## alpha-Al2O3 (R-3c), vacancy of Al, charge -2, spin 1/2, about C1 symmetry, nucleus: O with 3 Al at 1.87 to 1.99 Å, with the most spin
HSE06 hybrid DFT results
smallest-magnitude principal value of the ¹⁷O hyperfine tensor: 70.6 MHz
¹⁷O principal hyperfine coupling constant (middle by magnitude): 70.7 MHz
oxygen-17 hyperfine interaction tensor eigenvalue farthest from zero: -301 MHz
core-polarisation term of the isotropic ¹⁷O HFCC: 104 MHz

## gas-phase dissociative electron attachment e⁻ + CoCp(C2H4)2 → Co(C2H4)2 + Cp⁻
B2GP-PLYP-D3(BJ)//ωB97X-D3(BJ) results
remark: not checked against measurements; the double hybrid and the other functionals disagree
thermochemical threshold at 0 K: 2.94 eV

## amorphous SiO2 with 4.1 OH groups/nm², Si atom (in C4H10OSi; bonded to O and C, and to 2 O of the surface) of the adsorbed product of the step O-H* + O-Si(nPr)(OMe)2* → (O)2Si(nPr)(OMe)* + MeOH (earlier: Si(nPr)(OMe)3 binds at O-H and loses OMe as MeOH), coverage 0.69 per nm²
r2SCAN ΔSCF on r2SCAN+rVV10 geometries results
remark: its lab check passed, but had no case like this; one small patch, and a learned potential made the glass; the surface is metastable, as it has a lower form; the product may have lower forms
silicon 2p3/2 ionisation energy referred to the adsorbate-free surface's vacuum level after calibration against a single measured line: 108.14 eV
EB(Si 2p3/2) − EB(substrate Si 2p3/2): -0.72 eV
ΔBE_initial(Si 2p3/2) vs. substrate peak: -0.68 eV
final-state (screening) contribution to the Si 2p3/2 binding energy shift from the substrate line: -0.04 eV

## cristobalite-like GeSe2 (I-42d, #122), antimony-for-germanium substitution (Sb(Ge))
HSE06 hybrid DFT results
remark: a charge may not be stable; this method missed its lab check on levels
zero-phonon line energy E_ZPL for capture of an electron by the defect with charge 0: 1.25 eV
dFC (electron capture, initial charge state 0): 0.50 eV
average phonon energy for electron capture in charge state 0: 20 meV
HR factor S, lower limit (e⁻ capture, charge state 0): 24.6
classical ΔEb for nonradiative electron capture at charge 0: 0.28 eV
PL band maximum ħω_max for radiative capture of a CBM electron in charge state 0: 0.75 eV

## clean Ge(001)-2×1, reaction GaCl(g) → GaCl* (adsorption of a growth species), 2.56 nm² cell
rev-vdW-DF2//r2SCAN+rVV10 results
remark: not checked against measurements
ΔE_ads (negative when energetically favorable): -1.06 eV

## AlIr (Pm-3m, #221), randomly distributed substitutional Ir on Al sites, 2.8 per 100 lattice sites, or 6% of the Al sites
DFT (PBEsol) results
remark: a cell changed shape, which a film might not allow
theoretical density: 14.0 g/cc
relative volume difference from the pristine crystal with the same number of sites (uncertain by 0.5 percentage points or more): 1.0 %

## CH2OH(ads) → HCHO(ads) + H(ads) on Si-terminated NbSi2(10-12)
harmonic transition-state theory on rev-vdW-DF2 results
remark: this method missed its lab check on barriers; the surface itself rearranges
300 °C reverse rate constant per site at unit coverages, log10(k/s⁻¹): 1.0

## SiO2 layer on Si0.75Ge0.25(001) strained to match silicon in-plane, Si dangling bond (backed by two Si and one Ge, a centre of the Pb family) near the interface, 0.9 Å into the Si0.75Ge0.25 from interface 1, total charge 0, reaction: Si-Cl + H2O → Si-OH + HCl
r2SCAN meta-GGA results
remark: one path at one site in one model; only H's modes are counted, with one too many at the saddle; not checked against measurements
ZPE(TS) − ZPE(initial state), H isotope: -0.032 eV
zero-point energy contribution to the forward reaction barrier for deuterium: -0.023 eV
ZPVE correction to the reverse reaction barrier with H: 0.082 eV
change in reverse barrier height due to zero-point energy, D case: 0.058 eV
zero-point energy correction to the reaction energy, with hydrogen: -0.114 eV
ZPE correction to the reaction energy (D): -0.081 eV

## adlayer of CH3 on the Si-terminated (111) surface of CoSi2, 1.12 nm² cell
r2SCAN+rVV10//rev-vdW-DF2 results
remark: not checked against measurements; at best metastable in rev-vdW-DF2; a forced packing, past saturation
coverage-averaged adsorption energy at 12.6/nm², per adsorbate, negative when stable: -1.38 eV

## C (Fd-3m, #227), under a constant hydrostatic pressure of 8 GPa, in tension along [100], other stresses relaxed, stress and strain counted from the hydrostatic state
r2SCAN meta-GGA results
lateral strain in the [010] direction at 45% elongation: 3.1 %

## HfSiO4 (I41/amd), N on O's site, charge 0, spin 1/2, about Cs symmetry
DD-PBE0 on HSE06 geometries results
total spin-up minus spin-down population of the Hf atoms: -0.01 electrons
total spin-up minus spin-down population of the N atoms: 0.87 electrons
total spin-up minus spin-down population of the O atoms: 0.13 electrons
total spin-up minus spin-down population of the Si atoms: 0.01 electrons

## gaseous IrO(OH)2⁻, singlet, anion of: dihydroxooxoiridium
ωB97X-D3(BJ) results
remark: a ground state's spin is unsure
minimum Ir–O distance between central atom and ligand: 1.703 Å
maximum Ir–O distance (central atom to ligand): 1.982 Å
smallest ∠(O–Ir–O): 77 °
widest O–Ir–O angle: 137 °

## Sc3MgRu2 (P4/mmm)
RPBE results
remark: not checked against measurements
ħ²ω_p² (Drude, E ∥ a): 18.9 eV²
(ħω_p,c)²: 24.3 eV²

## single gas-phase pair of neutral Ni and Ga atoms, lowest electronic state found, relative to the separate atoms
scalar-relativistic LDA results
remark: not checked against measurements
interaction energy at a separation of 0.25 Å: 9013.0 eV
interaction energy at a separation of 0.3 Å: 5864.7 eV
interaction energy at a separation of 0.35 Å: 3997.2 eV
interaction energy at a separation of 0.4 Å: 2683.5 eV
interaction energy at a separation of 0.45 Å: 1852.1 eV
interaction energy at a separation of 0.5 Å: 1319.4 eV

## amorphous 1:1:4 indium-gallium-zinc oxide, O atom (bonded to 1 In, 1 Ga and 2 Zn at 1.87 to 2.23 Å), defect-free, quenched sample 3
LAK on r2SCAN geometries results
remark: such values missed their lab check; a learned potential made the glass
¹⁷O quadrupolar coupling constant C_Q: 2.56 MHz

## amorphous In-Ga-Zn oxide (In:Ga:Zn = 3:1:2), O atom (bonded to 3 In and 1 Zn; 2.97 Å from the defect) at an O vacancy (charge +2; the missing O was bonded to 2 In and 1 Ga; nearest metals Ga at 2.4 Å, In at 2.6 Å, Ga at 3.2 Å, In at 3.3 Å and Zn at 3.4 Å)
r2SCAN meta-GGA results
remark: such values missed their lab check; a learned potential made the glass
¹⁷O quadrupolar coupling constant C_Q: -2.86 MHz
quadrupole asymmetry parameter η: 0.25